Calculated properties

At the PBEsol with Hubbard-I f levels level, EuMg2 (P63/mmc) shows a calculated electronic gap E_g in the Hubbard-I treatment, where it is closed or a 4f state defines it of 0.0 eV.